First-principles data

Ba3SrZn4 (P4/mmm) was studied in r²SCAN, where its Drude plasma energy ħΩ_p equals 4.32 eV, its square root of the mean-square Fermi velocity equals 5.79 ×10⁵ m/s, its product of electrical resistivity ρ and carrier mean free path λ equals 15.9 ×10⁻¹⁶ Ω m², its minimum plasma frequency equals 3.89 eV, its maximum plasma frequency equals 4.52 eV and its electrical resistivity times electron mean free path (ρ·λ) for transport along the best axis equals 14.3 ×10⁻¹⁶ Ω m².
Within r²SCAN, HfZrMoNi (#216) is found to have a Drude plasma energy ħΩ_p of 3.48 eV, a square root of the mean-square Fermi velocity of 4.07 ×10⁵ m/s and a product of electrical resistivity ρ and carrier mean free path λ of 17.5 ×10⁻¹⁶ Ω m².
YMg<sub>6</sub>Cu<sub>6</sub> (#71) was studied in r²SCAN, where its Drude plasma energy ħΩ_p equals 4.54 eV, its square root of the mean-square Fermi velocity equals 5.41 ×10⁵ m/s, its product of electrical resistivity ρ and carrier mean free path λ equals 14.2 ×10⁻¹⁶ Ω m², its minimum plasma frequency equals 3.99 eV, its maximum plasma frequency equals 5.04 eV and its electrical resistivity times electron mean free path (ρ·λ) for transport along the best axis equals 11.9 ×10⁻¹⁶ Ω m².
Within r2SCAN+rVV10, Sr<sub>2</sub>FeIr (#160) is found to have a Drude plasma energy ħΩ_p of 1.87 eV, a square root of the mean-square Fermi velocity of 2.76 ×10⁵ m/s, a product of electrical resistivity ρ and carrier mean free path λ of 42.3 ×10⁻¹⁶ Ω m², a minimum plasma frequency of 1.85 eV, a maximum plasma frequency of 1.88 eV and an electrical resistivity times electron mean free path (ρ·λ) for transport along the best axis of 41.8 ×10⁻¹⁶ Ω m².
Within r²SCAN, Cu<sub>2</sub>Ag<sub>7</sub> (#139) is found to have a Drude plasma energy ħΩ_p of 8.66 eV, a square root of the mean-square Fermi velocity of 13.2 ×10⁵ m/s, a product of electrical resistivity ρ and carrier mean free path λ of 8.84 ×10⁻¹⁶ Ω m², a minimum plasma frequency of 8.59 eV, a maximum plasma frequency of 8.82 eV and an electrical resistivity times electron mean free path (ρ·λ) for transport along the best axis of 8.73 ×10⁻¹⁶ Ω m².
NaLiRhCl<sub>6</sub> (#163) was studied in r²SCAN, where its Drude plasma energy ħΩ_p equals 0.90 eV, its square root of the mean-square Fermi velocity equals 1.18 ×10⁵ m/s, its product of electrical resistivity ρ and carrier mean free path λ equals 74.9 ×10⁻¹⁶ Ω m², its minimum plasma frequency equals 0.81 eV, its maximum plasma frequency equals 1.06 eV and its electrical resistivity times electron mean free path (ρ·λ) for transport along the best axis equals 55.2 ×10⁻¹⁶ Ω m².
Within r²SCAN, BaSr<sub>5</sub>Mg<sub>4</sub> (#123) is found to have a Drude plasma energy ħΩ_p of 3.34 eV, a square root of the mean-square Fermi velocity of 4.73 ×10⁵ m/s, a product of electrical resistivity ρ and carrier mean free path λ of 22.8 ×10⁻¹⁶ Ω m², a minimum plasma frequency of 2.12 eV, a maximum plasma frequency of 3.81 eV and an electrical resistivity times electron mean free path (ρ·λ) for transport along the best axis of 17.5 ×10⁻¹⁶ Ω m².
LaYCo<sub>4</sub>B<sub>4</sub> (#123) was studied in r²SCAN, where its Drude plasma energy ħΩ_p equals 3.32 eV, its square root of the mean-square Fermi velocity equals 3.56 ×10⁵ m/s, its product of electrical resistivity ρ and carrier mean free path λ equals 17.3 ×10⁻¹⁶ Ω m², its minimum plasma frequency equals 3.11 eV, its maximum plasma frequency equals 3.70 eV and its electrical resistivity times electron mean free path (ρ·λ) for transport along the best axis equals 14.0 ×10⁻¹⁶ Ω m².
Within r²SCAN, Sr<sub>2</sub>RhCu<sub>3</sub>Ga<sub>4</sub> (#115) is found to have a Drude plasma energy ħΩ_p of 4.95 eV, a square root of the mean-square Fermi velocity of 6.01 ×10⁵ m/s, a product of electrical resistivity ρ and carrier mean free path λ of 12.9 ×10⁻¹⁶ Ω m², a minimum plasma frequency of 3.49 eV, a maximum plasma frequency of 5.54 eV and an electrical resistivity times electron mean free path (ρ·λ) for transport along the best axis of 10.2 ×10⁻¹⁶ Ω m².
Within r²SCAN, Ni5Pt2GaSi2 (P4/mbm) is found to have a Drude plasma energy ħΩ_p of 2.25 eV, a square root of the mean-square Fermi velocity of 2.33 ×10⁵ m/s, a product of electrical resistivity ρ and carrier mean free path λ of 25.8 ×10⁻¹⁶ Ω m², a minimum plasma frequency of 1.86 eV, a maximum plasma frequency of 2.86 eV and an electrical resistivity times electron mean free path (ρ·λ) for transport along the best axis of 15.9 ×10⁻¹⁶ Ω m².
YHf2Ru3 (P4/mmm) was studied in r²SCAN, where its Drude plasma energy ħΩ_p equals 5.14 eV, its square root of the mean-square Fermi velocity equals 7.85 ×10⁵ m/s, its product of electrical resistivity ρ and carrier mean free path λ equals 15.1 ×10⁻¹⁶ Ω m², its minimum plasma frequency equals 4.97 eV, its maximum plasma frequency equals 5.22 eV and its electrical resistivity times electron mean free path (ρ·λ) for transport along the best axis equals 14.9 ×10⁻¹⁶ Ω m².
Within r²SCAN, ThCuPO (#129) is found to have a Drude plasma energy ħΩ_p of 0.77 eV, a square root of the mean-square Fermi velocity of 3.12 ×10⁵ m/s, a product of electrical resistivity ρ and carrier mean free path λ of 285 ×10⁻¹⁶ Ω m², a minimum plasma frequency of 0.39 eV, a maximum plasma frequency of 0.90 eV and an electrical resistivity times electron mean free path (ρ·λ) for transport along the best axis of 219 ×10⁻¹⁶ Ω m².
Within r²SCAN, Ru4NdB4 (I41/acd, tetragonal) is found to have a Drude plasma energy ħΩ_p of 2.33 eV, a square root of the mean-square Fermi velocity of 1.72 ×10⁵ m/s, a product of electrical resistivity ρ and carrier mean free path λ of 16.8 ×10⁻¹⁶ Ω m², a minimum plasma frequency of 1.64 eV, a maximum plasma frequency of 2.61 eV and an electrical resistivity times electron mean free path (ρ·λ) for transport along the best axis of 13.5 ×10⁻¹⁶ Ω m².
Sc<sub>6</sub>Ni<sub>5</sub>Cu (#65) was studied in r²SCAN, where its Drude plasma energy ħΩ_p equals 5.57 eV, its square root of the mean-square Fermi velocity equals 5.33 ×10⁵ m/s, its product of electrical resistivity ρ and carrier mean free path λ equals 8.72 ×10⁻¹⁶ Ω m², its minimum plasma frequency equals 5.47 eV, its maximum plasma frequency equals 5.66 eV and its electrical resistivity times electron mean free path (ρ·λ) for transport along the best axis equals 8.44 ×10⁻¹⁶ Ω m².
Within r²SCAN, CaPd<sub>2</sub>Bi (#59) is found to have a Drude plasma energy ħΩ_p of 3.99 eV, a square root of the mean-square Fermi velocity of 5.27 ×10⁵ m/s, a product of electrical resistivity ρ and carrier mean free path λ of 17.5 ×10⁻¹⁶ Ω m², a minimum plasma frequency of 2.96 eV, a maximum plasma frequency of 4.78 eV and an electrical resistivity times electron mean free path (ρ·λ) for transport along the best axis of 12.9 ×10⁻¹⁶ Ω m².
LaAuSi<sub>2</sub> (#63) was studied in r²SCAN, where its Drude plasma energy ħΩ_p equals 3.51 eV, its square root of the mean-square Fermi velocity equals 5.73 ×10⁵ m/s, its product of electrical resistivity ρ and carrier mean free path λ equals 24.9 ×10⁻¹⁶ Ω m², its minimum plasma frequency equals 2.66 eV, its maximum plasma frequency equals 3.88 eV and its electrical resistivity times electron mean free path (ρ·λ) for transport along the best axis equals 20.3 ×10⁻¹⁶ Ω m².
Sc<sub>3</sub>Mg<sub>2</sub>Zr (#123) was studied in r²SCAN, where its Drude plasma energy ħΩ_p equals 3.16 eV, its square root of the mean-square Fermi velocity equals 3.37 ×10⁵ m/s, its product of electrical resistivity ρ and carrier mean free path λ equals 17.5 ×10⁻¹⁶ Ω m², its minimum plasma frequency equals 2.14 eV, its maximum plasma frequency equals 3.56 eV and its electrical resistivity times electron mean free path (ρ·λ) for transport along the best axis equals 13.8 ×10⁻¹⁶ Ω m².
Within r²SCAN, Cu<sub>2</sub>PSe<sub>4</sub> (#121) is found to have a Drude plasma energy ħΩ_p of 2.37 eV, a square root of the mean-square Fermi velocity of 2.16 ×10⁵ m/s, a product of electrical resistivity ρ and carrier mean free path λ of 20.6 ×10⁻¹⁶ Ω m², a minimum plasma frequency of 2.31 eV, a maximum plasma frequency of 2.39 eV and an electrical resistivity times electron mean free path (ρ·λ) for transport along the best axis of 20.2 ×10⁻¹⁶ Ω m².
NbRu3Ga2 (P4/mmm) was studied in r²SCAN, where its Drude plasma energy ħΩ_p equals 4.42 eV, its square root of the mean-square Fermi velocity equals 5.87 ×10⁵ m/s, its product of electrical resistivity ρ and carrier mean free path λ equals 15.4 ×10⁻¹⁶ Ω m², its minimum plasma frequency equals 3.93 eV, its maximum plasma frequency equals 4.64 eV and its electrical resistivity times electron mean free path (ρ·λ) for transport along the best axis equals 14.8 ×10⁻¹⁶ Ω m².
Within r2SCAN+rVV10, La4SeS3 (Pm-3m) is found to have a Drude plasma energy ħΩ_p of 5.57 eV, a square root of the mean-square Fermi velocity of 7.10 ×10⁵ m/s and a product of electrical resistivity ρ and carrier mean free path λ of 11.9 ×10⁻¹⁶ Ω m².
Ho<sub>2</sub>Ru<sub>3</sub>Ge<sub>5</sub> (#72) was studied in r²SCAN, where its Drude plasma energy ħΩ_p equals 1.47 eV, its square root of the mean-square Fermi velocity equals 3.43 ×10⁵ m/s, its product of electrical resistivity ρ and carrier mean free path λ equals 84.6 ×10⁻¹⁶ Ω m², its minimum plasma frequency equals 0.79 eV, its maximum plasma frequency equals 1.95 eV and its electrical resistivity times electron mean free path (ρ·λ) for transport along the best axis equals 52.1 ×10⁻¹⁶ Ω m².
Ba<sub>2</sub>RhInN (#123) was studied in r2SCAN+rVV10, where its Drude plasma energy ħΩ_p equals 3.33 eV, its square root of the mean-square Fermi velocity equals 4.35 ×10⁵ m/s, its product of electrical resistivity ρ and carrier mean free path λ equals 21.1 ×10⁻¹⁶ Ω m², its minimum plasma frequency equals 3.05 eV, its maximum plasma frequency equals 3.82 eV and its electrical resistivity times electron mean free path (ρ·λ) for transport along the best axis equals 15.9 ×10⁻¹⁶ Ω m².
CuSc<sub>5</sub>Se<sub>4</sub> (#87) was studied in r²SCAN, where its Drude plasma energy ħΩ_p equals 1.95 eV, its square root of the mean-square Fermi velocity equals 3.09 ×10⁵ m/s, its product of electrical resistivity ρ and carrier mean free path λ equals 42.4 ×10⁻¹⁶ Ω m², its minimum plasma frequency equals 1.61 eV, its maximum plasma frequency equals 2.10 eV and its electrical resistivity times electron mean free path (ρ·λ) for transport along the best axis equals 37.8 ×10⁻¹⁶ Ω m².
Within r²SCAN, Li<sub>4</sub>MgPt<sub>2</sub>In (#115) is found to have a Drude plasma energy ħΩ_p of 5.59 eV, a square root of the mean-square Fermi velocity of 7.73 ×10⁵ m/s, a product of electrical resistivity ρ and carrier mean free path λ of 12.9 ×10⁻¹⁶ Ω m², a minimum plasma frequency of 4.92 eV, a maximum plasma frequency of 5.90 eV and an electrical resistivity times electron mean free path (ρ·λ) for transport along the best axis of 11.6 ×10⁻¹⁶ Ω m².